Simulation summary

We ran DFT-r2SCAN on substitutional germanium on the tin site (Ge_{Sn}) in Sn3Au2Pt (R-3c) (1-in-12 replacement) and found that its substitution energy is 0.56 eV.
When substitutional scandium on the strontium site (Sc_{Sr}) in Sr2BaS3 (Immm) (1-in-10 replacement) is calculated with DFT-PBEsol, the substitution energy is 1.34 eV.
When substitutional selenium on the tellurium site (Se_{Te}) (site 3 of 3) in Pt3SnS5Te3 (P1) (1-in-6 replacement) is calculated with HSE06+D3(BJ) (remark: doubtful: it includes the strain energy of another functional's geometry), the substitution energy is -0.17 eV.
We ran DFT-HSE06 on Au substituting for As in Cu3AsS4 (I-42m) (1 in 4) and found that its substitution energy is 2.80 eV.
When Ge substituting for Al (site 2 of 3) in Ga5Al3Sb8 (Cm) (1 in 6) is calculated with WC (remark: doubtful: it includes the strain energy of another functional's geometry), the substitution energy is 0.92 eV.
When Re substituting for Mn in Cu4MnTe4 (I-42m) (1 in 4) is calculated with PET-OMat-S (machine-learned potential), the substitution energy is 2.15 eV.
When Pd substituting for Al in zinc-blende AlP (F-43m) (1 in 27) is calculated with PET-OMat-S (machine-learned potential), the substitution energy is 2.48 eV.
When substitutional silver on the iron site (Ag_{Fe}) in iron indium selenide (I-42m) (1-in-5 replacement) is calculated with PET-OMat-S (machine-learned potential), the substitution energy is -0.13 eV.
When Zn substituting for Cu (site 2 of 2) in Cu2I3 (Cc) (1 in 12) is calculated with r²SCAN+SOC (remark: doubtful: it includes the strain energy of another functional's geometry), the substitution energy is -1.25 eV.
When substitutional antimony on the iron site (Sb_{Fe}) in L12 PtFe3 (1-in-24 replacement) is calculated with DFT-HSE06 (remark: doubtful: the cells may differ in a second way, such as a distortion that only some of them made, so their differences needn't come from the stated change), the substitution energy is -0.98 eV.
When substitutional gallium on the zinc site (Ga_{Zn}) in ZnCuAs (F-43m) (1-in-8 replacement) is calculated with r²SCAN+SOC, the substitution energy is 0.23 eV.
We ran PET-OMAD-S (machine-learned potential) on substitutional bismuth on the germanium site (Bi_{Ge}) in SnCdGeO4 (Pmc2_1) (1-in-4 replacement) and found that its substitution energy is 0.20 eV.
When substitutional bismuth on the germanium site (Bi_{Ge}) (5-fold site) in Ni2ZrGe3 (I4/mmm) (1-in-12 replacement) is calculated with PET-OMAD-S (machine-learned potential), the substitution energy is 1.79 eV.
When substitutional zirconium on the niobium site (Zr_{Nb}) in IrNbSr (P4/nmm) (1-in-8 replacement) is calculated with DFT-PBEsol, the substitution energy is -0.67 eV.
When Se substituting for O (next to 1 Mg and 3 Sn) in Mg3Sn2ZnO6 (Pm) (1 in 24) is calculated with SevenNet-l3i5+D3(BJ) (machine-learned potential), the substitution energy is 3.29 eV.
We ran DFT-HSE06 on substitutional selenium on the sulfur site (Se_{S}) in AgCo2S4 (I4_1/amd) (1-in-16 replacement) and found that its substitution energy is 0.13 eV.
We ran DFT-PBEsol on Zn substituting for In (site 1 of 3) in In6GaSb7 (C2/m) (1 in 18) and found that its substitution energy is 0.31 eV.
We ran SevenNet-0 (machine-learned potential) on substitutional aluminum on the cobalt site (Al_{Co}) in NiPdCoMn (P4_2/mmc) (1-in-8 replacement) and found that its substitution energy is -1.68 eV.
We ran DFT-PBEsol on Se substituting for P in Zn2SnSiP4 (I-4) (1 in 16) and found that its substitution energy is 0.54 eV.
When Ta substituting for Rh in Ti2Rh (I4/mmm) (1 in 9) is calculated with DFT-HSE06, the substitution energy is 3.60 eV.
We ran rVV10 on substitutional arsenic on the tellurium site (As_{Te}) (site 2 of 2) in Pt2SSe2Te (Pm) (1-in-4 replacement) and found that its substitution energy is 0.11 eV.
When substitutional cadmium on the copper site (Cd_{Cu}) in CuLi5O4 (C2/m) (1-in-7 replacement) is calculated with DFT (LDA) (remark: doubtful: it includes the strain energy of another functional's geometry), the substitution energy is 0.92 eV.
When substitutional palladium on the nickel site (Pd_{Ni}) (site 3 of 3) in Ni3PtO6 (R3) (1-in-12 replacement) is calculated with DFT-PBEsol, the substitution energy is 1.47 eV.
We ran DFT-r2SCAN on substitutional lead on the arsenic site (Pb_{As}) in NiTi2As (P-1) (1-in-8 replacement) and found that its substitution energy is 3.04 eV.